Q: What does PBE give for CoAg4Al7 (P2/m) (external pressure of 4 GPa)?
A: The electronic density of states near the Fermi level (within about 0.4 eV) is 0.400 states/eV per atom.

Q: What does r2SCAN give for ZrTi6PtSi8 (Pm) (+1.5% uniaxial deformation along [001])?
A: The electronic density of states near the Fermi level (within about 0.4 eV) is 0.477 states/eV per atom, the strain energy Es is 0.758 meV/atom and the uniaxial stress (tension positive) is 1.170 GPa.

Q: What does PBE give for WSi2C3 (P3m1)?
A: The electronic density of states near the Fermi level (within about 0.4 eV) is 0.273 states/eV per atom.

Task: estimate the PBE result for Ni (Fm-3m) (no spin) (remark: doubtful: the average over energy may be far from the value at the Fermi level itself, and can even change the other way).
Answer: electronic density of states near the Fermi level (within about 0.4 eV) 2.178 states/eV per atom

Task: estimate the PBEsol result for HfWTi2O8 (Cm) (+1.5% uniaxial deformation along [010]).
Answer: electronic density of states near the Fermi level (within about 0.4 eV) 0.326 states/eV per atom, strain energy Es 2.449 meV/atom and uniaxial stress (tension positive) 4.596 GPa

Task: estimate the WC result for Ti7CN6 (R-3m) (-3.6% uniaxial deformation along [1-100]).
Answer: electronic density of states near the Fermi level (within about 0.4 eV) 0.374 states/eV per atom

Q: What does LDA give for TaNbCo3Ga (P-6m2)?
A: The electronic density of states near the Fermi level (within about 0.4 eV) is 1.285 states/eV per atom.

Q: What does LAK give for spinel Mg2VO4 (AFM, alternating (001) planes) (remark: doubtful: the average over energy may be far from the value at the Fermi level itself, and can even change the other way)?
A: The electronic density of states near the Fermi level (within about 0.4 eV) is 0.383 states/eV per atom.

Task: estimate the LDA result for Ta2Nb2ZrWN6 (P-6) (with the lattice vectors of Ta2Nb2MoWN6).
Answer: electronic density of states near the Fermi level (within about 0.4 eV) 0.131 states/eV per atom

Q: What does PBEsol give for Hf3Ta3Al2C4 (P3m1)?
A: The electronic density of states near the Fermi level (within about 0.4 eV) is 0.290 states/eV per atom.

Q: What does PBEsol give for Ti2NbVO8 (Pmmm) (+1% equibiaxial strain in (100))?
A: The electronic density of states near the Fermi level (within about 0.4 eV) is 0.411 states/eV per atom, the spin polarisation near the Fermi level is 59.31 %, the maximum local spin moment is 1.233 μ_B, the strain energy Es is 2.160 meV/atom and the ⟨σ∥⟩ (tension positive) is 3.598 GPa.

Task: estimate the PBEsol result for Al7N4P3 (R3m).
Answer: electronic density of states near the Fermi level (within about 0.4 eV) 0.111 states/eV per atom

Task: estimate the r2SCAN result for TiTaW2Co12 (Amm2) (+1.5% equibiaxial strain in (001)).
Answer: electronic density of states near the Fermi level (within about 0.4 eV) 0.798 states/eV per atom

Q: What does PBE give for Mo3TaS6Se2 (P3m1) (-1.5% equibiaxial strain in (0001))?
A: The electronic density of states near the Fermi level (within about 0.4 eV) is 0.178 states/eV per atom.

Task: estimate the PBEsol result for FeCoNi2 (Pmm2).
Answer: electronic density of states near the Fermi level (within about 0.4 eV) 0.841 states/eV per atom, spin polarisation near the Fermi level -47.28 % and maximum local spin moment 2.739 μ_B

Q: What does PBE give for HfNb2C3 (C2/m)?
A: The electronic density of states near the Fermi level (within about 0.4 eV) is 0.319 states/eV per atom.

Q: What does r2SCAN give for Ti4PtAl7 (Pmmm)?
A: The electronic density of states near the Fermi level (within about 0.4 eV) is 0.511 states/eV per atom.

Task: estimate the PBEsol result for C14 ScFe2 (P63/mmc) (-1% equibiaxial strain in (10-10)).
Answer: electronic density of states near the Fermi level (within about 0.4 eV) 0.961 states/eV per atom, spin polarisation near the Fermi level 2.41 %, maximum local spin moment 1.434 μ_B, strain energy Es 2.479 meV/atom and ⟨σ∥⟩ (tension positive) -2.657 GPa

Q: What does PBE+SOC give for Ru5Rh (P-3m1) (+1.2% equibiaxial strain in (0001))?
A: The electronic density of states near the Fermi level (within about 0.4 eV) is 0.968 states/eV per atom.

Task: estimate the LDA result for LuCu4Al8 (I4/mmm) (-0.5% equibiaxial strain in (001)).
Answer: electronic density of states near the Fermi level (within about 0.4 eV) 0.265 states/eV per atom

Task: estimate the PBE+D3(BJ) result for ordered ReS0.5SeTe0.5 (P-3m1).
Answer: electronic density of states near the Fermi level (within about 0.4 eV) 0.718 states/eV per atom, spin polarisation near the Fermi level 9.35 % and maximum local spin moment 0.370 μ_B

Task: estimate the PBEsol result for ScTiN2 (P-3m1).
Answer: electronic density of states near the Fermi level (within about 0.4 eV) 0.258 states/eV per atom and energy relative to the P3m1 ordering 12.98 meV/atom

Q: What does SCAN give for WCo2Al (Fm-3m) (spins alternating (111) planes)?
A: The electronic density of states near the Fermi level (within about 0.4 eV) is 0.724 states/eV per atom and the maximum local spin moment is 1.369 μ_B.

Q: What does PBEsol give for Hg4Ga4SSe7 (P3m1) (at 2 GPa)?
A: The electronic density of states near the Fermi level (within about 0.4 eV) is 0.467 states/eV per atom.

Q: What does PBE give for WMo5N6 (C2/m)?
A: The electronic density of states near the Fermi level (within about 0.4 eV) is 0.484 states/eV per atom.

Task: estimate the PBEsol result for FePt2Ni9 (Cmmm).
Answer: electronic density of states near the Fermi level (within about 0.4 eV) 1.288 states/eV per atom, spin polarisation near the Fermi level -57.71 % and maximum local spin moment 2.973 μ_B

Task: estimate the PBE result for MgCo3Ni3Sn6 (Cmm2) (-1.6% equibiaxial strain in (001)).
Answer: electronic density of states near the Fermi level (within about 0.4 eV) 0.574 states/eV per atom, spin polarisation near the Fermi level -5.77 % and maximum local spin moment 0.601 μ_B

Q: What does r2SCAN give for NbSSe (P-6m2) (5% unlike-species pairs, P-6m2 ordering) (remark: doubtful)?
A: The electronic density of states near the Fermi level (within about 0.4 eV) is 0.675 states/eV per atom.

Q: What does PBEsol give for TiGaAl (I41md)?
A: The electronic density of states near the Fermi level (within about 0.4 eV) is 0.424 states/eV per atom.

Task: estimate the r2SCAN result for Pd2As (Cmc21) (-1.5% biaxial strain in the (001) plane).
Answer: electronic density of states near the Fermi level (within about 0.4 eV) 0.351 states/eV per atom, strain energy Es 2.882 meV/atom and ⟨σ∥⟩ (tension positive) -1.904 GPa

Q: What does PBE+D3(BJ) give for VWMo2S8 (P3m1)?
A: The electronic density of states near the Fermi level (within about 0.4 eV) is 0.157 states/eV per atom, the spin polarisation near the Fermi level is -22.19 % and the maximum local spin moment is 0.727 μ_B.

Q: What does PBE+D3(BJ) give for ordered TaS0.75Se1.25 (Pm) (-1% equibiaxial strain in (001)) (remark: doubtful)?
A: The electronic density of states near the Fermi level (within about 0.4 eV) is 0.628 states/eV per atom.